First-principles data

## TaPbS2 (P6_3/mmc, no. 194), (10-11) surface, top layer half a layer of Pb, then S
DFT-r2SCAN results
specific surface energy: 1.07 J m-2

## DyNi2P2 (I4/mmm), (103) surface, ending in Ni over P
DFT-r2SCAN results
specific surface energy: 1.11 J m-2

## ScGe2 (Cmcm), (001) surface, ending in half a plane of ScGe2 over ScGe2
DFT-r2SCAN results
specific surface energy: 1.23 J m-2

## Ga3Ni5 (Cmmm, no. 65), (010) surface, top layer half a layer of Ni, then Ga
DFT-r2SCAN results
specific surface energy: 1.86 J m-2

## A15 Mo3Ga (Pm-3n), (100) surface, ending in half a plane of Mo over Mo2Ga
DFT-r2SCAN results
specific surface energy: 2.79 J m-2

## HfPdF6 (Fm-3m, no. 225), (100) surface, top layer F, then PdHfF4
DFT-r2SCAN results
specific surface energy: 0.37 J m-2

## Cd2HgTe3 (Cc, no. 9), (010) surface, top layer HgCdTe2, then Cd2Te2
r²SCAN+rVV10 results
specific surface energy: 0.32 J m-2

## Rh6Zn5Si (Immm), (100) surface, ending in Rh6Zn5Si over Rh6Zn5Si
DFT-r2SCAN results
specific surface energy: 1.90 J m-2

## TiGeTe6 (C2/m, no. 12), (100) surface, top layer 2 Te, then 2 Te and Te
r²SCAN+rVV10 results
specific surface energy: 0.18 J m-2

## AgPdBa6 (P-31c, no. 163), (10-10) surface, top layer Ba4Ag, then Ba4Pd2
DFT-r2SCAN results
specific surface energy: 0.35 J m-2

## LaYNi2P2 (P-3m1), (01-12) surface, ending in Ni over P
DFT-r2SCAN results
specific surface energy: 1.23 J m-2

## Zr3La4O12 (P-1, no. 2), (010) surface, top layer O, then ZrO
DFT-r2SCAN results
specific surface energy: 0.97 J m-2